DFT results

hcp Ru (space group P63/mmc), (0001) surface, 17.0 Å film by EAM (force field) -> surface energy σ 3.0 J m-2
BeNi3Al2 (space group Cmmm, no. 65), (010) face, t_film = 12.0 Å by PBE -> surface energy σ 1.4 J m-2
AlIn5As6 (space group Cm), (010) surface, 19.1 Å film by PET-OMAD-S (machine-learned potential) -> surface energy σ 0.5 J m-2
NbWO4 (space group Cmmm, no. 65), (100) face, t_film = 3.5 Å by LDA -> surface energy σ 1.7 J m-2